First-principles data

At the r²SCAN+rVV10 level, anatase TiO2 with 4 Mg for Ti and 8 Ta for Ti in 12 formula units (lowest arrangement found, stress-free, space group P-1) (remark: not checked against measurements) shows a shortest cell length of 3.880 Å, a median of the lattice constants a, b and c of 3.894 Å, a longest lattice parameter of 9.952 Å, a V/Z of 37.59 Å³ and a maximum ionic displacement relative to the ideal sites of 0.14 Å.
According to r²SCAN+rVV10, anatase TiO2 with 1 Zn for Ti and 2 F for O in 8 formula units (lowest arrangement found, stress-free, space group P-42m) (remark: not checked against measurements) has a shortest cell length of 3.802 Å, a median of the lattice constants a, b and c of 3.802 Å, a longest lattice parameter of 9.542 Å, a V/Z of 34.49 Å³ and a maximum ionic displacement relative to the ideal sites of 0.24 Å.
According to r²SCAN+rVV10, TiO2:Nd (α-PbO2 structure, 2 Nd_Ti and 1 V_O in the 12-f.u. cell) (stress-free P1 structure, lowest-energy arrangement identified) (remark: not checked against measurements; the α-PbO2-type cell is partly reconstructed; the α-PbO2-type cell's phonons weren't tested) has a shortest cell length of 4.982 Å, a median of the lattice constants a, b and c of 5.178 Å, a longest lattice parameter of 5.390 Å, a V/Z of 33.78 Å³ and a maximum ionic displacement relative to the ideal sites of 1.37 Å.
At the r²SCAN+rVV10 level, anatase TiO2 with 1 Zn for Ti and 2 interstitial H in 8 formula units (lowest arrangement found, stress-free, space group P1) (remark: not checked against measurements) shows a shortest cell length of 3.767 Å, a median of the lattice constants a, b and c of 3.768 Å, a longest lattice parameter of 9.667 Å, a V/Z of 34.30 Å³ and a maximum ionic displacement relative to the ideal sites of 0.59 Å.
According to r²SCAN+rVV10, anatase TiO2 with 2 Gd for Ti and 1 O vacancy in 12 formula units (lowest arrangement found, stress-free, space group P1) (remark: not checked against measurements; the anatase cell is partly reconstructed) has a shortest cell length of 3.601 Å, a median of the lattice constants a, b and c of 3.626 Å, a longest lattice parameter of 10.785 Å, a V/Z of 34.20 Å³ and a maximum ionic displacement relative to the ideal sites of 1.33 Å.
At the r²SCAN+rVV10 level, anatase TiO2:Gd (2 Gd replacing Ti, 1 O vacancy, 16-formula-unit cell) (stress-free P1 structure, lowest-energy arrangement identified) (remark: not checked against measurements; the anatase cell is probably only metastable) shows a shortest cell length of 3.780 Å, a median of the lattice constants a, b and c of 3.813 Å, a longest lattice parameter of 10.064 Å, a V/Z of 36.26 Å³ and a maximum ionic displacement relative to the ideal sites of 0.65 Å.
According to r²SCAN+rVV10, hexagonal 4H-CaGeO3 (P31c, cell relaxed at zero pressure) (remark: not checked against measurements; the 4H hexagonal cell's phonons weren't tested) has a shortest cell length of 5.347 Å, a median of the lattice constants a, b and c of 5.347 Å, a longest lattice parameter of 9.072 Å, a V/Z of 56.16 Å³ and a maximum ionic displacement relative to the ideal sites of 0.72 Å.